DFT results

| crystal | space group | system | functional | remark | result |
|---|---|---|---|---|---|
| Hg2ZnS3(100) surface | Cmc21, orthorhombic | film 6.0 angstroms in thickness | HSE06 | - | electron affinity 3.9 eV |
| corundum-type Ti2O3 | R-3c, rhombohedral | - | r2SCAN | - | average DOS within approximately ±0.4 eV of the Fermi level 0.542 states/eV per atom |
| Ga3NAsSb(010) surface | Imm2, orthorhombic | film 9.8 angstroms in thickness | HSE06 | doubtful: it includes the strain energy of another functional's geometry | surface energy per unit area 0.3 J/m² |
| LiFePb2O6 | - | slab cut parallel to the (010) plane, film thickness ~8 Å, plane indexed on the ordered lattice, Zr replacing the outermost Pb atoms | HSE06 | doubtful: the run may have ended in a false, metastable or unconverged electronic or spin state | calculated bandgap 0.0 eV |
| La8AuZn2 | C2/m | (100) surface, 9.0 Å film | HSE06 | - | calculated bandgap 0.0 eV |
| Cu2HgSnSeTe3 | Cm, monoclinic | Br_Se, 1 in every 4 substituted | PET-MAD-S 1.6 (machine-learned potential) | - | energy of substitution 0.1 eV |
| CaMgY2O8 | Cm, monoclinic | - | PBEsol | - | E_f -2.4 eV atom⁻¹ |
| ScInAl6N8 | C2/m, monoclinic | P_N (site 3 of 4), 6.25% P doping | HSE06 | - | calculated largest E_g near the Fermi energy 1.962 eV; calculated ε(lowest unoccupied) − ε(highest occupied) 1.962 eV |